Calculated properties

## vanadium dioxide(R), (0 0 1) slab, 5.7 Å film
LDA results
electronic DOS in a window of about ±0.2 eV centered on the Fermi energy: 0.524 states/eV per atom
spin polarization near the Fermi level: 96.02 %
largest local spin magnetic moment μ_spin: 1.251 μB

## FeCoB (1 1 0) surface (No. 69), 3.5 Å film
LDA results
electronic DOS in a window of about ±0.2 eV centered on the Fermi energy: 0.911 states/eV per atom
spin polarization near the Fermi level: -47.47 %
largest local spin magnetic moment μ_spin: 2.579 μB

## PbCrO4 (Cmmm), (010) surface, 10.1 Å film
PBEsol results
electronic DOS in a window of about ±0.2 eV centered on the Fermi energy: 0.478 states/eV per atom
spin polarization near the Fermi level: 83.79 %
largest local spin magnetic moment μ_spin: 2.036 μB

## TiNbN2 (P-6m2), (11-20) surface, 7.3 Å film
PBE results
electronic DOS in a window of about ±0.2 eV centered on the Fermi energy: 0.495 states/eV per atom
spin polarization near the Fermi level: 10.44 %
largest local spin magnetic moment μ_spin: 0.226 μB

## PtCuSn2 (No. 164)
RPBE results
electronic DOS in a window of about ±0.2 eV centered on the Fermi energy: 0.336 states/eV per atom
⟨vF⟩: 9.969 10⁵ m/s

## VTaO4 (No. 65)
PBEsol results
electronic DOS in a window of about ±0.2 eV centered on the Fermi energy: 0.546 states/eV per atom
spin polarization near the Fermi level: 88.84 %
largest local spin magnetic moment μ_spin: 1.361 μB

## ZrNiSi2 (No. 31)
LDA results
electronic DOS in a window of about ±0.2 eV centered on the Fermi energy: 0.305 states/eV per atom

## MoRuNi (0 0 1) surface (No. 12), 12.0 Å film
r2SCAN results
electronic DOS in a window of about ±0.2 eV centered on the Fermi energy: 1.031 states/eV per atom

## TiGeSb (P4/nmm)
PBE results
electronic DOS in a window of about ±0.2 eV centered on the Fermi energy: 0.440 states/eV per atom

## TiS (titanium(II) sulfide), (10-10)-cut slab, about 8 Å thick, with O for the outermost S
PBE results
electronic DOS in a window of about ±0.2 eV centered on the Fermi energy: 1.041 states/eV per atom

## BeSnAs2 (11-20) surface (No. 160), 5.9 Å film
LDA results
remark: doubtful
electronic DOS in a window of about ±0.2 eV centered on the Fermi energy: 0.245 states/eV per atom

## Au3Bi (Pmmn), (100) surface, 6.8 Å film
PBE results
remark: doubtful
electronic DOS in a window of about ±0.2 eV centered on the Fermi energy: 0.407 states/eV per atom

## HfTa2Si6 (0 0 1) surface (No. 21), 19.9 Å film
PBEsol results
electronic DOS in a window of about ±0.2 eV centered on the Fermi energy: 0.422 states/eV per atom

## InGa (Pm-3m), (110) surface, 7.5 Å film
r2SCAN results
electronic DOS in a window of about ±0.2 eV centered on the Fermi energy: 0.453 states/eV per atom

## LiYAlSi2 (1 0 0) surface (No. 44), 4.0 Å film
PBEsol results
electronic DOS in a window of about ±0.2 eV centered on the Fermi energy: 0.560 states/eV per atom

## NiAl (nickel monoaluminide), (110)-cut slab, about 12 Å thick
LDA results
electronic DOS in a window of about ±0.2 eV centered on the Fermi energy: 0.471 states/eV per atom

## B20-type rhodium germanide
r2SCAN results
remark: doubtful
electronic DOS in a window of about ±0.2 eV centered on the Fermi energy: 0.188 states/eV per atom

## PbO-type iron(II) telluride
optB88-vdW results
electronic DOS in a window of about ±0.2 eV centered on the Fermi energy: 0.685 states/eV per atom
⟨vF⟩: 3.161 10⁵ m/s
spin polarization near the Fermi level: 16.03 %
largest local spin magnetic moment μ_spin: 2.103 μB
measured: ordered moment = 2 μB (for Fe, approximate, slightly off-stoichiometric)

## WTiIr2O8 (0 0 1) surface (No. 71), 9.8 Å film
PBE results
electronic DOS in a window of about ±0.2 eV centered on the Fermi energy: 0.334 states/eV per atom

## 1T-titanium diselenide (No. 164)
PBE results
electronic DOS in a window of about ±0.2 eV centered on the Fermi energy: 0.311 states/eV per atom
⟨vF⟩: 4.195 10⁵ m/s

## Fe3Ge (Pm-3m), (111) surface, 8.3 Å film
PBE results
electronic DOS in a window of about ±0.2 eV centered on the Fermi energy: 0.655 states/eV per atom
spin polarization near the Fermi level: -55.76 %
largest local spin magnetic moment μ_spin: 2.305 μB

## L10 PdPt (1 0 1) surface, 13.5 Å film
LDA results
electronic DOS in a window of about ±0.2 eV centered on the Fermi energy: 1.960 states/eV per atom

## GaVC2 (No. 156)
PBEsol results
electronic DOS in a window of about ±0.2 eV centered on the Fermi energy: 0.275 states/eV per atom

## WGeSi (1 0 0) surface (No. 12), 4.1 Å film
revPBE results
electronic DOS in a window of about ±0.2 eV centered on the Fermi energy: 0.508 states/eV per atom

## LaPd2In (P63/mmc), (10-10) surface, 8.0 Å film
PBEsol results
electronic DOS in a window of about ±0.2 eV centered on the Fermi energy: 0.654 states/eV per atom

## TiGeSi (0 0 1) surface (No. 15), 4.3 Å film
PBEsol results
electronic DOS in a window of about ±0.2 eV centered on the Fermi energy: 0.762 states/eV per atom

## Cu (copper)
rSCAN results
electronic DOS in a window of about ±0.2 eV centered on the Fermi energy: 0.282 states/eV per atom
⟨vF⟩: 11.58 10⁵ m/s

## FeB-type TiSi (Pnma), (010) surface, 7.2 Å film
r2SCAN results
electronic DOS in a window of about ±0.2 eV centered on the Fermi energy: 0.597 states/eV per atom

## MoGe (0 0 1) surface (No. 198), 10.0 Å film
PBE results
electronic DOS in a window of about ±0.2 eV centered on the Fermi energy: 0.703 states/eV per atom

## NaGa4, (100)-cut slab, about 8 Å thick, with In for the outermost Ga
r2SCAN results
remark: doubtful
electronic DOS in a window of about ±0.2 eV centered on the Fermi energy: 0.291 states/eV per atom

## AlNb2 (11-20) surface (No. 194), 9.3 Å film
PBE results
electronic DOS in a window of about ±0.2 eV centered on the Fermi energy: 1.010 states/eV per atom

## TaNbC2 (1 1 0) surface (No. 123), 8.9 Å film
PBE+SOC results
remark: doubtful
electronic DOS in a window of about ±0.2 eV centered on the Fermi energy: 0.413 states/eV per atom